DFT results

With r2SCAN, we obtain for KLi$_2$PS$_4$ (space group I-42m) a V/N of 21.5 A^3/atom. With r2SCAN, we obtain for Zr$_2$Si$_3$ (space group Pmmn) a total magnetic moment per atom of 0.00 μB per atom. Calculations on double perovskite LiLa$_2$SbO$_6$ (element: Sb) with r2SCAN, harmonic yield a lowest zone-center optical phonon frequency from r2SCAN (imaginary modes shown as negative) of 75 cm-1, a highest zone-centre mode frequency from r²SCAN, neglecting LO–TO splitting of 660 cm-1, a lowest cell-doubling phonon frequency (r2SCAN, negative if imaginary) of 60 cm-1, a frequency of the most unstable phonon mode from r2SCAN (negative, or 0 if all modes are stable) of 0 cm-1, a max. phonon freq. (r2SCAN) of 668 cm-1 and a phonon DOS centroid (r2SCAN) of 322 cm-1. Calculations on RbKF6 (space group I422) with G0W0@r2SCAN (with r2SCAN's spin-orbit coupling added) yield a smallest direct bandgap in single-shot GW (G₀W₀) with spin–orbit effects of 6.86 eV and a calculated energy difference between the lowest direct and fundamental quasiparticle gaps (G₀W₀ including spin–orbit coupling) of 0.01 eV.